DFT results

With DFT-LDA, we obtain for the (010) surface plane of NiSi in Pmmn, orthorhombic (13.1 Å film) (remark: doubtful: it includes the strain energy of another functional's geometry) an E_surf of 2.19 J/m^2.
With r2SCAN+rVV10, we obtain for silicon-site gallium in TiSiO4 in P321, trigonal (1 in 6) a calculated largest E_g near the Fermi energy of 3.910 eV and a calculated gap between the highest occupied and lowest unoccupied levels of 0.000 eV.
With rev-vdW-DF2, we obtain for the (111) surface plane of HfRh3 in Pm-3m, cubic (11.2 Å film) a density of states within about 0.2 eV of the Fermi energy of 1.045 states/eV per atom.
Calculations on the (100) surface plane of Cu5Al in C2/m, monoclinic (19.0 Å film) with GGA-PBE (remark: doubtful) yield a density of states within about 0.2 eV of the Fermi energy of 0.303 states/eV per atom.
Calculations on Li6Cl4IBr in Cmmm with PBEsol+D3(BJ) (remark: doubtful) yield an electron band mass of 0.40 m0.
Calculations on neutral antisite lead on the tellurium sublattice in PbCdTe2 in R-3m, rhombohedral (28-atom cell) with GGA-PBEsol yield a density of states within about 0.4 eV of the Fermi energy of 0.274 states/eV per atom.
Calculations on the (10-10) surface plane of yuanjiangite (AuSn) (7.5 Å film) with r²SCAN yield an E_surf of 0.64 J/m^2.
Calculations on HfTeS2 in P21/m, monoclinic with PBE+D3(BJ) yield a c-axis lattice parameter of 9.598 Å, a theoretical density of 7.000 g/cm^3, a mean NN distance of 2.579 Å, a cell angle beta (conventional cell) of 102.3 degrees and an average interlayer spacing of 9.377 Å.
Calculations on corundum-type Ga2O3 with GGA-PBE yield a theoretical density of 6.160 g/cm^3, a mean NN distance of 1.955 Å, a unit-cell parameter a of 5.066 Å, a c-axis lattice parameter of 13.64 Å and an average distance between Ga and its 6 nearest neighbours of 2.032 Å. In experiments on it, the density is 6.4666 g/cm³ (α, corundum) and a = 4.979, c = 13.429 Å (α (corundum type), 297 K, X-ray diffraction).
Calculations on a (110) thin film of AlRu (about 8 Å thick, with Zr for the outermost Al) with DFT-LDA yield an E_vac − E_F of 4.60 eV.
Calculations on a sheet of ZrSnSe4 in C2/m (4 layers) with PBE+D3(BJ) yield an E_vac − E_F of 5.83 eV.
With DFT-LDA, we obtain for a neutral oxygen vacancy (next to 2 Nb) in TaNbO5 in Pm, monoclinic (28-atom cell) an avg. 1NN radial relaxation around the defect (+ outward, − inward) of 0.087 Å and a largest displacement magnitude among host-lattice atoms of 0.274 Å.